With PET-OMAD-S (machine-learned potential), we obtain for V_Zr× (site 1 of 5) in HfZr5NbN7 (R3m) (42-atom cell, from the pure elements) a formation energy of 2.60 eV.
With r²SCAN, we obtain for a (001) film of NiCuTe (about 12 Å thick (on the ordered crystal's own axes), with Mn for the outermost Cu) a near-Fermi-level density of states (DOS, window half-width ≈ 0.2 eV) of 0.417 states/eV per atom, a spin polarization near E_F of 7.78 % and a largest local spin magnetic moment μ_spin of 4.115 μB.
Calculations on substitutional vanadium on the La site in fergusonite LaNbO4 (1 in 4) with RS-DDH yield a calculated highest occupied to lowest unoccupied eigenvalue gap of 3.862 eV, a total spin moment m_s of the cell of 2 μB and a largest local spin magnetic moment μ_spin of 1.868 μB.
With MACE-MPA-0 (machine-learned potential), we obtain for La4InTe3 (I4/mmm) a modulus of rigidity (Hill average) of 22.96 GPa, an aggregate Young's modulus Y (VRH) of 59.45 GPa, a c11 of 122.3 GPa, a c12 of 10.46 GPa, a c13 of 10.82 GPa and a c33 of 125.7 GPa.
Calculations on Ru4Co5 (I4/mmm) with r²SCAN yield a near-Fermi-level density of states (DOS, window half-width ≈ 0.4 eV) of 1.130 states/eV per atom, a spin polarization near E_F of -21.15 % and a largest local spin magnetic moment μ_spin of 1.889 μB.
Calculations on the (11-20) surface of Pd2NiAu (R-3m) (9.6 Å film) with r²SCAN yield a near-Fermi-level density of states (DOS, window half-width ≈ 0.2 eV) of 0.559 states/eV per atom and a largest local spin magnetic moment μ_spin of 1.205 μB.
With optB86b-vdW, we obtain for V_Te× (next to 1 S, 3 Sb and 2 Te) in InSb3S2Te4 (P1) (30-atom cell) a calculated highest occupied to lowest unoccupied eigenvalue gap of 0.000 eV.
Calculations on H_O (4-fold site) in Cd2SnO4 (Pbam) (1 in 16) with HSE06 yield a calculated maximum gap around the Fermi energy of 2.455 eV and a calculated highest occupied to lowest unoccupied eigenvalue gap of 0.000 eV.
With r²SCAN, we obtain for V_Si× in YbNi2Si2 (I4/mmm) (25-atom cell) (remark: doubtful: the average over energy may be far from the value at the Fermi level itself, and can even change the other way) a near-Fermi-level density of states (DOS, window half-width ≈ 0.4 eV) of 2.570 states/eV per atom.
Calculations on Au substituting for Zn in Cd3ZnSe3Te (Pm) (1 in 4) with PET-OMat-S (machine-learned potential) yield a substitution energy E_sub of 1.58 eV.
With TASK, we obtain for the (10-10) surface of ZrNbMn4 (P-3m1) (12.5 Å film) an electron work function of 3.62 eV.
With r²SCAN+rVV10, we obtain for KFeAgF6 (C2) a calculated highest occupied to lowest unoccupied eigenvalue gap of 1.029 eV.